hexagonal Mn3SnSb2 [P63/mmc] was studied in DFT-r2SCAN, where its total magnetic moment per atom equals 1.79 Bohr magnetons per atom.

Within DFT-r2SCAN, cubic ordered InAs0.75P0.25 [P-43m] is found to have a total magnetic moment per atom of 0.00 Bohr magnetons per atom.